DFT-r2SCAN gives the (110) face of cubic cesium vanadium chloride (CsVCl6) [F-43m] (17.7 Å thick film) an E_vac − E_CBM of 6.35 eV.

DFT-PBEsol gives lanthanum on the hafnium site (La_Hf) (13-fold site) in tetragonal hafnium telluride (Hf5Te4) [I4/m] (with 10% lanthanum) an average DOS within approximately ±0.4 eV of the Fermi level of 0.653 states/eV per atom.

DFT-PBEsol predicts that orthorhombic intermetallic WIr2Co [Amm2] has a length of lattice vector a of 4.265 Å, a cell parameter along the b axis of 5.416 Å and a c lattice constant of 9.293 Å.

DFT-r2SCAN predicts that antimony on the tin site (Sb_Sn) in orthorhombic silver iron tin selenide (Ag2FeSnSe4) [Pmn21] (1 out of 4) has an energy of substitution of 1.08 eV.

DFT-r2SCAN predicts that cubic intermetallic Mn4Ir3PtSn4 [P-43m] (remark: not the ground state) has a net spin moment of 1.29 Bohr magnetons per atom.

sX-LDA predicts that the (100) face of tetragonal rubidium sodium sulfide (RbNaS) [P4/nmm] (9.3 Å thick film) has an E_vac − E_CBM of 1.71 eV.

DFT-PBEsol gives orthorhombic lanthanum samarium rhodium silicide (LaSmRh4Si4) [Cmmm] a calculated density of 8.018 g/cm^3, an average nearest-neighbor distance of 2.542 Å, a length of lattice vector a of 5.759 Å, a cell parameter along the b axis of 10.16 Å, a c lattice constant of 5.759 Å and an average bond length from Sm to its 16 closest atoms of 3.203 Å.

GW (G0W0 from r²SCAN) predicts that antimony on the tellurium site (Sb_Te) (site 2 of 2) in orthorhombic Ba4SeTe3 [Pmmm] (1 out of 12) has a theoretical widest DOS gap near the Fermi level EF of 1.070 eV.

DFT-r2SCAN predicts that monoclinic Ag2Te2Se(010) [C2/m] (8.2 Å thick film) has a vacuum work function of 5.15 eV.

PET-OMat-S (machine-learned potential) gives tungsten on the zinc site (W_Zn) in wurtzstannite ZnCu2GeS4 (1 out of 4) an energy of substitution of 3.07 eV.

Hartree-Fock predicts that rhombohedral lithium cobalt oxide (Li35CoO36) [R-3m] has a largest single-site spin moment (m_max) of 1.971 μ_B.

r²SCAN+rVV10 predicts that a neutral gallium monovacancy (V_Ga) (next to 2 As and 2 P) in triclinic Ga2In5P6As [P1] (28-atom supercell, elemental reference states) has a formation energy E_f of 4.16 eV.

GW (G0W0 from r²SCAN) predicts that a sheet of monoclinic Ga3InTe2Se2 [Cm] (2-layer-thick film) has a theoretical band-gap energy of 1.73 eV.

DFT-PBEsol gives inverse Heusler GaCoMn2(110) (4.0 Å thick film) a vacuum work function of 4.31 eV.

vdW-DF3-opt1 gives the (100) face of tetragonal sodium beryllium phosphide (NaBeP) [P4/nmm] (7.5 Å thick film) an E_vac − E_CBM of 2.67 eV.

DFT-PBEsol predicts that the (100) surface of Sc3AuO6 [P-1] (9.6 Å film) has an ionisation energy of 5.68 eV.

rev-vdW-DF2 gives a neutral Te vacancy (site 2 of 6) in TiMoSeTe3 [P3m1] (36-atom cell, from the pure elements) (remark: doubtful: a reported test of magnetic order or of stability may not show what is said of it) a formation energy E_f of 0.06 eV.

DFT-HSE06 gives a neutral sulfur monovacancy (V_S) (site 2 of 6) in monoclinic magnesium cadmium mercury sulfide (MgCd4HgS6) [Cm] (36-atom supercell) a mean radial shift ⟨Δr⟩ of the defect's first neighbours (negative if inward) of -0.056 Å and a maximum host-atom displacement of 1.242 Å.

DFT (LDA) gives a (0001) film of TiCo3 (about 8 Å thick, with Pt for the outermost Ti) a net spin moment of 0.87 Bohr magnetons per atom.

DFT-HSE06 predicts that silver on the palladium site (Ag_Pd) in δ-Al3Pd2 (1 out of 18) (remark: doubtful: it includes the strain energy of another functional's geometry) has an energy of substitution of 2.13 eV.

PBEsol+DMFT gives Os substituting for Fe in FeNiZn2 [P4mm] (1 in 8) a largest long-lived d-shell local moment in the paramagnetic state of 2.198 μ_B and a largest instantaneous d-shell moment m_inst of 2.520 μ_B.

DFT-HSE06 gives boron on the germanium site (B_Ge) in clinopyroxene MgGeO3 [C2/c] (1 out of 8) a length of lattice vector a of 9.509 Å, a cell parameter along the b axis of 8.965 Å, a c lattice constant of 5.109 Å, a mean distance between the dopant and its 4 nearest neighbours of 1.501 Å and a per-atom volume change ΔV/V0 of -2.257 %.

DFT-r2SCAN gives tin on the silicon site (Sn_Si) in tetragonal Co2CaSiGe [I4mm] (1 out of 5) an energy of substitution of 1.46 eV.

DFT-PBEsol gives CrRhPtPd [Pm] an average DOS within approximately ±0.4 eV of the Fermi level of 0.974 states/eV per atom and a largest single-site spin moment (m_max) of 1.528 μ_B.

rev-vdW-DF2 gives gold on the ruthenium site (Au_Ru) (site 5 of 11) in trigonal intermetallic Ru11Rh3 [P3m1] (with 9.09% gold) an average DOS within approximately ±0.4 eV of the Fermi level of 0.981 states/eV per atom.

DFT-r2SCAN predicts that neutral interstitial rhodium (Rh_i) in hexagonal intermetallic SrRh4Ga6 [P-6m2] (33-atom supercell) has an average DOS within approximately ±0.4 eV of the Fermi level of 0.409 states/eV per atom.

r²SCAN+SOC predicts that the (10-11) surface of PdAu2Zn2 [R-3m] (10.8 Å film) has a vacuum work function of 4.24 eV.

r²SCAN+D3(BJ)-ATM gives a neutral sodium monovacancy (V_Na) (site 2 of 2) in rhombohedral potassium sodium bismuth bromide (KNa2BiBr6) [R3] (30-atom supercell, elemental reference states) a formation energy E_f of 4.57 eV.

DFT-HSE06 gives a neutral indium monovacancy (V_In) in tetragonal indium gallium aluminum arsenide (InGa2AlAs4) [I-4] (40-atom supercell, elemental reference states) (remark: doubtful: it includes the strain energy of another functional's geometry) a formation energy E_f of 4.54 eV.

DFT-PBEsol gives the (100) face of tetragonal manganese copper sulfide (MnCu4S5) [I-4] (16.2 Å thick film) a vacuum work function of 5.54 eV.

PET-MAD-S 1.6 (machine-learned potential) gives monoclinic intermetallic Ti4W [P21/m] an E_form of 0.05 eV atom⁻¹.

DFT (LDA) gives Zn substituting for Au (next to 5 Au and 6 Cu) in Au6Cu5 [Immm] (1 in 18) (remark: doubtful: it includes the strain energy of another functional's geometry) an energy of substitution of -0.28 eV.